Simulation summary

According to r2SCAN+rVV10 with HSE06 band edges, a bilayer with WS2 on top of PtSeS has a conduction band discontinuity ΔEc (positive if higher in WS2) of 0.760 eV.
According to r2SCAN+rVV10 with HSE06 band edges, SnSe(010) [Cmcm]/CdSe(10-10) [P63mc] has a valence band discontinuity ΔEv (positive if higher in SnSe) of 1.26 eV and a conduction band discontinuity ΔEc (positive if higher in SnSe) of 0.292 eV.
At the r2SCAN+rVV10 level, Fm-3m Pb(100) on Pnma Ca2Ge(001) shows a closest atomic contact across the interface of 2.79 Å and an interface dipole (ID) of 1.12 eV.
At the r2SCAN level, Li2PtAl (F-43m) shows a calculated bandgap energy of 0.00 eV.
According to r2SCAN+rVV10, LiCoO2(10-14) [R-3m] deposited on Ge(100) [Fd-3m] has a separation work of 1.33 J m⁻², a closest atomic contact across the interface of 1.91 Å and an interface dipole (ID) of -0.377 eV.
At the r2SCAN+rVV10 level, a bilayer with LaOCl on top of MoTe2 shows a binding energy Eb of 12.9 meV/Å², an interlayer spacing of 3.59 Å and an interfacial dipole shift of -0.0850 eV.
At the r2SCAN+rVV10 level, P63/mmc Mg(0001) on I41/a BaWO4(001) (remark: this method failed a lab check: work of separation) shows a separation work of 0.437 J m⁻².
According to r2SCAN, for the best-conducting or the mean polarisation, SrTa2Ir2 (I4/mmm) (wavelength: 633, thickness: 10) (remark: above a zero of ε1 at 1.45 eV that is too damped to count) has a ħω_p of the lowest plasmon (most conductive polarisation or polarisation average) of 14.64 eV.
At the r2SCAN+rVV10 with HSE06 band edges level, CaF2(111) [Fm-3m]/KBr(100) [Fm-3m] shows a valence band discontinuity ΔEv (positive if higher in CaF2) of -2.75 eV and a conduction band discontinuity ΔEc (positive if higher in CaF2) of 1.22 eV.
At the r2SCAN+rVV10 level, AuZn(111) [Pm-3m] deposited on Cr2AlC(0001) [P63/mmc] shows a separation work of 3.84 J m⁻², a closest atomic contact across the interface of 2.61 Å and an interfacial contact potential of -0.244 eV.
According to r2SCAN+rVV10, Fm-3m ErAs(100) on Fm-3m Pt(100), fit 4 has a separation work of 3.13 J m⁻², a closest atomic contact across the interface of 2.41 Å and an interfacial contact potential of -1.74 eV.
According to r2SCAN+rVV10 with HSE06 band edges, NaTmS2(0001) [R-3m]/SrIn2O4(100) [Pnma] (remark: 4f levels left out) has a valence band discontinuity ΔEv (positive if higher in NaTmS2) of 1.58 eV and a conduction band discontinuity ΔEc (positive if higher in NaTmS2) of 1.26 eV.
At the r2SCAN+rVV10 level, CaO(100) [Fm-3m] deposited on La2O2Te(101) [I4/mmm] shows a separation work of 0.763 J m⁻², a closest atomic contact across the interface of 2.43 Å and an interface dipole (ID) of 0.110 eV.
At the r2SCAN+rVV10 with HSE06 band edges level, the Re(0001)/ML GaTe junction (remark: this method failed a lab check: a barrier's change between two contacts, against spectra) shows a Schottky barrier height for electrons of 0.519 eV and a Schottky barrier height for holes of 1.60 eV.
At the r2SCAN+rVV10 level, K2PdCl4(100) [P4/mmm] deposited on GaAs(111)A [F-43m], coincidence cell 2 shows a separation work of 0.213 J m⁻², a closest atomic contact across the interface of 3.11 Å and an interface dipole (ID) of -1.55 eV.
According to r2SCAN, the AlAs(110)/ZrSi2 interface has an interfacial energy γ of 0.899 J m⁻².
At the r2SCAN+rVV10 level, Ir4Si5(10-1) [P21/m] deposited on W(100) [Im-3m], coincidence cell 2 shows a separation work of 4.64 J m⁻², a closest atomic contact across the interface of 2.40 Å and an interfacial contact potential of 0.442 eV.
According to r2SCAN, the (103) surface plane of SrCd2Ga2 (I4/mmm) has a surface energy per unit area of 0.83 J m⁻².
At the HSE06+SOC level, the ZnSe1−xTex (x = 0.3125)–Hg0.0625Zn0.9375S0.4375Se0.375Te0.1875 heterointerface, coherently strained to (001)-oriented ZnSe shows a conduction band discontinuity ΔEc (positive if higher in Hg0.0625Zn0.9375S0.4375Se0.375Te0.1875) of -0.152 eV, a valence band discontinuity ΔEv (positive if higher in ZnSe0.6875Te0.3125) of 0.381 eV, a calculated band gap Eg of ZnSe0.6875Te0.3125 of 1.83 eV and a calculated band gap Eg of Hg0.0625Zn0.9375S0.4375Se0.375Te0.1875 of 2.06 eV.
According to r2SCAN, MnCo (Pm-3m) has a ΔHf of -0.12 eV atom⁻¹.
According to r2SCAN with hybrid band edges, amorphous Si0.8Y0.2O1.9 on GaN (remark: a learned potential made the glass) has a valence band offset (barrier for holes) of 1.89 eV.
According to r2SCAN+rVV10 with HSE06 band edges, MgAl2C2(0001) [P-3m1]/TiO2(110) [P42/mnm] has a valence band discontinuity ΔEv (positive if higher in MgAl2C2) of 2.93 eV and a conduction band discontinuity ΔEc (positive if higher in MgAl2C2) of 2.08 eV.
At the a dielectric-dependent hybrid+SOC level, β-In0.5Ga1.5O3/β-Al1.25In0.5Ga0.25O3 on β-Al0.25In0.25Ga1.5O3(001) shows a conduction band discontinuity ΔEc (positive if higher in β-Al1.25In0.5Ga0.25O3) of 0.720 eV, a calculated band gap Eg of β-In0.5Ga1.5O3 of 4.58 eV and a calculated band gap Eg of β-Al1.25In0.5Ga0.25O3 of 5.55 eV.
At the r2SCAN level, PbTc on an a-ZrO2 substrate (remark: a learned potential made the glass) shows a workfunction of the detached gate metal of 3.92 eV and a work of separation W_sep without relaxation of 0.296 J m⁻².
According to r2SCAN+rVV10, BaCl2(001) [Pnma] deposited on GaAs(111)A [F-43m], coincidence cell 2 has a separation work of 0.431 J m⁻², a closest atomic contact across the interface of 2.49 Å and an interface dipole (ID) of -0.715 eV.
At the r2SCAN level, the a-SiO2/a-HfO2 heterostructure with a ternary oxide interlayer of 75 cation% Nd and 25 cation% Sr (remark: a learned potential made the glass) shows a threshold-voltage change (ΔVTH) of -0.916 V, a thickness increment Δt of 2.68 Å and a per-cation energy referenced to the corresponding crystalline oxide of -0.518 eV.
At the r2SCAN+rVV10 level, ScB2(11-20) [P6/mmm] deposited on FeS2(100) [Pa-3] (remark: this method failed a lab check: work of separation) shows a separation work of 2.46 J m⁻².
According to r2SCAN+rVV10, Sc2C(0001) [P-3m1] deposited on C(0001) [P63/mmc] has a separation work of 1.65 J m⁻², a closest atomic contact across the interface of 2.34 Å and an interfacial contact potential of -0.132 eV.
According to r2SCAN+rVV10 with HSE06 band edges, a bilayer with PtTeSe on top of MoxW1−xS2 (x = 0.5) has a conduction band discontinuity ΔEc (positive if higher in PtTeSe) of -0.494 eV.
At the r2SCAN+rVV10 with HSE06 band edges level, Bi2Se3(0001) [R-3m]/KrF2(211) [I4/mmm] shows a valence band discontinuity ΔEv (positive if higher in Bi2Se3) of 3.51 eV and a conduction band discontinuity ΔEc (positive if higher in Bi2Se3) of -0.912 eV.
At the r2SCAN+rVV10 with HSE06 band edges level, Te(10-10) [P3121]/Al5C3N(0001) [P63/mmc] shows a valence band discontinuity ΔEv (positive if higher in Te) of 0.353 eV and a conduction band discontinuity ΔEc (positive if higher in Te) of -1.54 eV.
According to r2SCAN+rVV10 with HSE06 band edges, ScAlN2(010) [Pmc21] [wurtzite (10-10)]/Ba4Ta2O9(10-10) [P63/m] has a valence band discontinuity ΔEv (positive if higher in ScAlN2) of 0.888 eV and a conduction band discontinuity ΔEc (positive if higher in ScAlN2) of -0.502 eV.